We ran transition-state theory on rev-vdW-DF2//r2SCAN+rVV10 on HfCl4 adsorbed on a full inhibitor layer of acetylacetone (enol) (bound by Hacac → C5H7O2* + ½ H2; 2.7 per nm²) on bare W(110) (1.48 nm² cell, gas at 10 Pa) (remark: not checked against measurements; with estimated vibrations) and found that its log10 θ_eq of the intact molecule at 250 °C, neglecting reactions is -10.4. We ran r2SCAN+rVV10 on an antiparallel bilayer of HfS2 with its upper layer shifted 5/12 of the cell's long diagonal from AbC CbA stacking (at +2% biaxial strain, sites lettered from the bottom, anions in capitals, AbC AcB is at 1/3) (remark: not checked against measurements) and found that its E − E(AbC AcB) is 7.03 meV per unit cell, its d_int (distance between the layers' facing atomic planes) is 3.143 Å and its electrostatic potential offset between vacuum plateaus (top minus bottom) is 11.6 mV. When an In atom (bonded to 6 O at 2.12 to 2.26 Å) in amorphous phase of In-Ga-Zn-O with 2:1:2 cation stoichiometry (quenched structure 3, no defects) is calculated with LAK on r2SCAN geometries (remark: such values missed their lab check, which had only other elements; a learned potential made the glass), the ¹¹⁵In quadrupolar coupling constant C_Q is -83 MHz. When diffusion of the Si self-interstitial along the Σ3 (112)[1-10] symmetric tilt grain boundary in fluorite CoSi2 is calculated with PBEsol (remark: not checked against measurements; the defect's lowest form includes an antisite, and might come apart), the [11̄0] migration barrier is 0.44 eV, the [111̄] migration barrier is 1.57 eV, the excess migration barrier over bulk for the easiest direction is -2.34 eV and the migration barrier in the easiest direction minus the bulk's, plus the segregation energy is -2.66 eV. When a parallel bilayer of BN in Ab Ab stacking (biaxially strained by +4%, stacking written from the bottom layer up, anion sites capitalized) is calculated with LDA (remark: not checked against measurements), the energy relative to Ab Bc stacking is 31.22 meV per unit cell and the d_int (distance between the layers' facing atomic planes) is 3.621 Å. We ran r²SCAN on interstitial Ga (Gaᵢ) diffusion in low quartz (SiO₂) (path: the lowest for long-range travel along one line, charge +1) (remark: not checked against measurements) and found that its migration barrier E_m is 0.04 eV, its migration volume ΔV_m = ∂E_m/∂P is 0.4 Å³, its dE_m/dε for in-plane biaxial strain, (001) plane (ε > 0 in tension) is -4 meV/%, its minimum strain derivative of the migration barrier over orientations, uniaxial stress along [100] (tensile strain positive) is -49 meV/% and its largest (most positive) strain coefficient of the migration energy among orientations, under uniaxial tension along [100] is 31 meV/%. We ran r2SCAN ΔSCF on r2SCAN+rVV10 geometries on a C atom (bonded to 2 H and 2 C; C-C 1.52 to 1.53 Å) of intact adsorbed BuPO3H2 on OH-terminated m-HfO₂(1̄11) (terminal OH: 2.3 nm⁻², bridging OH: 2.3 nm⁻²) (adsorbed at a surface density of 0.76 × 10¹⁴ per cm²) (remark: its lab check passed, but had no case like this; at best metastable, as a reacted form is lower) and found that its BE(C 1s) relative to E_vac of the surface prior to adsorption (single-line experimental calibration) is 289.62 eV. When the gas-phase dissociation GeMe3(acac) → GeMe2(acac) + CH3 (acac: acetylacetonato) is calculated with PBE0-D3(BJ)//ωB97X-D3(BJ) (remark: not checked against measurements), the BDE(0 K) is 2.32 eV. When gaseous Ni(CO)(N2)⁻ (doublet, anion of: carbonyl(dinitrogen)nickel) is calculated with ωB97X-D3(BJ), the net Hirshfeld charge on the Ni atom is -0.25 e, the sum of Hirshfeld atomic charges over the CO ligand is -0.35 e, the Hirshfeld charge on the dinitrogen ligand is -0.40 e, the Hirshfeld spin density on Ni is 0.00, the carbonyl ligand Hirshfeld spin population is 0.37 and the Hirshfeld spin population on the dinitrogen ligand is 0.63. When an O atom (bonded to 4 In; 2.72 Å from the defect) at interstitial H (charge +1; as a hydroxyl; nearest metals In at 2.4 Å, In at 2.6 Å, In at 2.7 Å, In at 2.7 Å and Ga at 2.9 Å) in amorphous indium gallium oxide with an atomic In:Ga ratio of 2:1 is calculated with r²SCAN (remark: not checked against measurements; a learned potential made the glass; without the cell's charged background, about 0.2 eV higher per unit of positive charge; with the core hole its sign may differ), the O 1s binding energy shift in the initial-state approximation, relative to the O mean in the pristine film is -0.05 eV and the initial-state contribution to the O 1s binding energy shift, referenced to the same atom with no defect present is -0.01 eV. When the gas-phase ion-pair formation e⁻ + MoCpMe → MoMe⁺ + Cp⁻ + e⁻ is calculated with CCSD(T)//ωB97X-D3(BJ) (remark: not checked against measurements; some of this molecule's thresholds have a large triples correction), the minimum energy thermochemically required for the reaction at 0 K is 9.02 eV. When the 1:1 reaction of aqueous [WO₄]²⁻ with dissolved C₃H₄O₄ yielding [WO₂(C₃H₂O₄)(OH)₂]²⁻ (ligand, in any protonation state: malonate) is calculated with r2SCAN-D4/SMD//B3LYP-D4 with 12 explicit outer waters (remark: not checked against measurements, and ωB97M-V/SMD's mean absolute error on binding constants is 1.8 log units), the decadic logarithm of K_eq at 25 °C is 6.2.